Compound & Case & Method & Remark & Intrinsic coercive field from the path's steepest slope (forward) [MV/cm] & Intrinsic coercive field from the path's steepest slope (backward) [MV/cm] \\
\hline
polar orthorhombic (Pca21) ZrO2 with Y on 6.25% of the cation sites and compensating vacancies on 1.56% of the O sites & (001) film at -3% biaxial strain, one quasi-random Zr30Y2O63 cell, uniform polarization reversal through the tetragonal structure & r2SCAN & the same calculation in r2SCAN+rVV10 missed its lab check; real films switch at far lower fields & 7.6 & 6.3 \\
Ca and Ta co-doped wurtzite GaN (8.33% and 4.17% of cation sites, respectively) & stress-free, one quasi-random Ga42Ca4Ta2N48 cell, uniform polarization reversal through the layered hexagonal structure & PBEsol & the same calculation in r2SCAN+rVV10 missed its lab check; real films switch at far lower fields & 31.5 & 32.4 \\
polar Pca2₁ phase of HfO2 with 3.12 cat.% Sr and compensating vacancies on 1.56% of O sites & (111) film at -1% biaxial strain, one quasi-random Hf31SrO63 cell, uniform polarization reversal with oxygen crossing the cation planes, through Pbcm & PBEsol & the same calculation in r2SCAN+rVV10 missed its lab check; real films switch at far lower fields & 19.4 & 20.4 \\
germanium-doped ZrO2 in the polar Pca2_1 phase, Ge on 6.25% of cation sites & (111) film at -1% biaxial strain, one quasi-random Zr30Ge2O64 cell, uniform polarization reversal through the tetragonal structure & r2SCAN+rVV10 & this method missed its lab check; the path passes a structure below both polar states; real films switch at far lower fields & 10.1 & 9.0 \\
polar orthorhombic (Pca21) ZrO2 with La on 3.12% of the cation sites and F on 1.56% of the anion sites & stress-free, one quasi-random Zr31LaO63F cell, uniform polarization reversal with oxygen crossing the cation planes, through Pbcm & r2SCAN & the same calculation in r2SCAN+rVV10 missed its lab check; real films switch at far lower fields & 14.1 & 14.1 \\
wurtzite GaN with B on 16.7% of the cation sites & (0001) film at +3% biaxial strain, one quasi-random Ga40B8N48 cell, uniform polarization reversal through the layered hexagonal structure & r2SCAN+rVV10 & this method missed its lab check; real films switch at far lower fields & 35.3 & 35.5 \\
Gd/F co-substituted polar orthorhombic HfO2, Gd at 3.12% of the cation sublattice and F at 1.56% of the anion sublattice & stress-free, one quasi-random Hf31GdO63F cell, uniform polarization reversal through the tetragonal structure & r2SCAN & the same calculation in r2SCAN+rVV10 missed its lab check; real films switch at far lower fields & 18.3 & 17.9 \\
polar orthorhombic (Pca21) HfO2 with Mg on 3.12% of the cation sites and compensating vacancies on 1.56% of the O sites & (111) film at -1% biaxial strain, one quasi-random Hf31MgO63 cell, uniform polarization reversal through the tetragonal structure & r2SCAN & the same calculation in r2SCAN+rVV10 missed its lab check; real films switch at far lower fields & 15.5 & 13.8 \\
polar orthorhombic (Pca21) Hf0.5Zr0.5O2 & (001) film at 0% biaxial strain, one quasi-random Hf16Zr16O64 cell, uniform polarization reversal with the polar and spacer layers swapping roles & r2SCAN & the same calculation in r2SCAN+rVV10 missed its lab check; real films switch at far lower fields & 14.1 & 14.0 \\
polar orthorhombic (Pca21) ZrO2 with Sm on 6.25% of the cation sites and compensating vacancies on 1.56% of the O sites & stress-free, one quasi-random Zr30Sm2O63 cell, uniform polarization reversal through the tetragonal structure & r2SCAN & the same calculation in r2SCAN+rVV10 missed its lab check; real films switch at far lower fields & 7.4 & 4.2 \\
polar Pca2₁ phase of HfO2 with 6.25 cat.% Al and compensating vacancies on 1.56% of O sites & (111) film at +1% biaxial strain, one quasi-random Hf30Al2O63 cell, uniform polarization reversal through the tetragonal structure & r2SCAN+rVV10 & this method missed its lab check; the tetragonal structure is distorted; real films switch at far lower fields & 12.1 & 7.6 \\
polar Pca2₁ phase of Hf0.5Zr0.5O2 with 3.12 cat.% Ca and compensating vacancies on 1.56% of O sites & (001) film at -2% biaxial strain, one quasi-random Zr16Hf15CaO63 cell, uniform polarization reversal through the tetragonal structure & LDA & the same calculation in r2SCAN+rVV10 missed its lab check; real films switch at far lower fields & 9.0 & 7.2 \\
polar Pca2₁ phase of ZrO2 with 3.12 cat.% Sr and compensating vacancies on 1.56% of O sites & (111) film at +3% biaxial strain, one quasi-random Zr31SrO63 cell, uniform polarization reversal with oxygen crossing the cation planes, through Pbcm & LDA & the same calculation in r2SCAN+rVV10 missed its lab check; real films switch at far lower fields & 16.5 & 16.1 \\
polar orthorhombic (Pca21) ZrO2 with La on 12.5% of the cation sites and F on 6.25% of the anion sites & stress-free, one quasi-random Zr28La4O60F4 cell, uniform polarization reversal with oxygen crossing the cation planes, through Pbcm & r2SCAN & the same calculation in r2SCAN+rVV10 missed its lab check; real films switch at far lower fields & 14.6 & 13.1 \\
polar orthorhombic (Pca21) ZrO2 with Ce on 6.25% of the cation sites & (111) film at 0% biaxial strain, one quasi-random Zr30Ce2O64 cell, uniform polarization reversal with oxygen crossing the cation planes, through Pbcm & r2SCAN & the same calculation in r2SCAN+rVV10 missed its lab check; real films switch at far lower fields & 14.3 & 14.3 \\
polar orthorhombic HfO2 (No. 29) with Y on 6.25% of cation sites, filling adjacent cation planes perpendicular to the b axis one after another, and compensating vacancies on 1.56% of O sites & stress-free, Hf30Y2O63 cell, uniform polarization reversal through the tetragonal structure & PBEsol & the same calculation in r2SCAN+rVV10 missed its lab check; real films switch at far lower fields & 15.2 & 12.4 \\
HfO2 (polar orthorhombic, No. 29) doped with La and Nb on 12.5% and 12.5% of the cation sites respectively & stress-free, one quasi-random Hf24La4Nb4O64 cell, uniform polarization reversal with the polar and spacer layers swapping roles & PBEsol & the same calculation in r2SCAN+rVV10 missed its lab check; real films switch at far lower fields & 4.8 & 8.4 \\
orthorhombic Pca2_1 ZrO2 doped with Sn on 6.25% of the cation sites, with uncompensated vacancies on 1.56% of the O sites & stress-free, one quasi-random Zr30Sn2O63 cell, uniform polarization reversal through the tetragonal structure & r2SCAN & the same calculation in r2SCAN+rVV10 missed its lab check; real films switch at far lower fields & 6.8 & 4.5 \\
polar orthorhombic (Pca21) ZrO2 with Ce on 12.5% of the cation sites, with the dopants filling adjacent cation planes in turn, normal to the polar phase's b axis & stress-free, Zr28Ce4O64 cell, uniform polarization reversal with the polar and spacer layers swapping roles & LDA & the same calculation in r2SCAN+rVV10 missed its lab check; real films switch at far lower fields & 5.7 & 5.7 \\
wurtzite-type GaN with scandium substituted on 25% of the cation sites & (0001) film at +3% biaxial strain, one quasi-random Ga36Sc12N48 cell, uniform polarization reversal through the layered hexagonal structure & r2SCAN+rVV10 & this method missed its lab check; real films switch at far lower fields & 20.8 & 20.6 \\
HfO2 (polar orthorhombic, No. 29) doped with Lu and Nb on 12.5% and 12.5% of the cation sites respectively & stress-free, one quasi-random Hf24Lu4Nb4O64 cell, uniform polarization reversal through the tetragonal structure & LDA & the same calculation in r2SCAN+rVV10 missed its lab check; real films switch at far lower fields & 14.5 & 15.7 \\
cerium-doped HfO2 in the polar Pca2_1 phase, Ce on 3.12% of cation sites & stress-free, one quasi-random Hf31CeO64 cell, uniform polarization reversal with oxygen crossing the cation planes, through Pbcm & r2SCAN & the same calculation in r2SCAN+rVV10 missed its lab check; real films switch at far lower fields & 17.9 & 17.9 \\
titanium-doped Hf0.5Zr0.5O2 in the polar Pca2_1 phase, Ti on 6.25% of cation sites & (001) film at -2% biaxial strain, one quasi-random Hf15Zr15Ti2O64 cell, uniform polarization reversal with the polar and spacer layers swapping roles & PBEsol & the same calculation in r2SCAN+rVV10 missed its lab check; real films switch at far lower fields & 15.6 & 15.7 \\
polar orthorhombic (Pca2_1) Hf0.5Zr0.5O2, La on 3.12% of cation sites, Al on 3.12% of cation sites, compensating O vacancies on 1.56% of O sites & stress-free, one quasi-random Hf15Zr15LaAlO63 cell, uniform polarization reversal with the polar and spacer layers swapping roles & PBEsol & the same calculation in r2SCAN+rVV10 missed its lab check; another path to the same state is lower; real films switch at far lower fields & 11.8 & 12.6 \\
polar orthorhombic (Pca21) ZrO2 & stress-free, uniform polarization reversal through the tetragonal structure & PBEsol & the same calculation in r2SCAN+rVV10 missed its lab check; real films switch at far lower fields & 10.7 & 10.8 \\
polar orthorhombic (Pca21) HfO2 & (111) film at -2% biaxial strain, uniform polarization reversal with the polar and spacer layers swapping roles & r2SCAN+rVV10 & this method missed its lab check; real films switch at far lower fields & 15.5 & 15.4 \\
polar Pca2₁ phase of Hf0.5Zr0.5O2 with 6.25 cat.% Mg and compensating vacancies on 3.12% of O sites & stress-free, one quasi-random Hf15Zr15Mg2O62 cell, uniform polarization reversal with oxygen crossing the cation planes, through Pbcm & r2SCAN+rVV10 & this method missed its lab check; real films switch at far lower fields & 20.2 & 14.2 \\
ZrO2 (polar orthorhombic, No. 29) doped with In and Nb on 12.5% and 12.5% of the cation sites respectively & stress-free, one quasi-random Zr24In4Nb4O64 cell, uniform polarization reversal through the tetragonal structure & r2SCAN & the same calculation in r2SCAN+rVV10 missed its lab check; real films switch at far lower fields & 5.7 & 9.6 \\
polar orthorhombic (Pca21) Hf0.5Zr0.5O2 with Al on 6.25% of the cation sites, compensating vacancies on 1.56% of the O sites and uncompensated vacancies on 3.12% of the O sites & stress-free, one quasi-random Hf15Zr15Al2O61 cell, uniform polarization reversal with oxygen crossing the cation planes, through Pbcm & PBEsol & the same calculation in r2SCAN+rVV10 missed its lab check; real films switch at far lower fields & 18.0 & 14.0 \\
wurtzite AlN:Zr with 12.5% cation-site substitution and 4.17% of cation sites vacant for charge compensation & stress-free, one quasi-random Al40Zr6N48 cell, uniform polarization reversal through the layered hexagonal structure & r2SCAN+rVV10 & this method missed its lab check; real films switch at far lower fields & 20.7 & 20.4 \\
polar orthorhombic (Pca21) ZrO2 with Mg on 3.12% of the cation sites and compensating vacancies on 1.56% of the O sites & stress-free, one quasi-random Zr31MgO63 cell, uniform polarization reversal with oxygen crossing the cation planes, through Pbcm & LDA & the same calculation in r2SCAN+rVV10 missed its lab check; real films switch at far lower fields & 14.3 & 14.3 \\
wurtzite-type AlN with scandium substituted on 50% of the cation sites & (0001) film at +1% biaxial strain, one quasi-random Al24Sc24N48 cell, uniform polarization reversal through the layered hexagonal structure & r2SCAN+rVV10 & this method missed its lab check; real films switch at far lower fields & 6.6 & 6.2 \\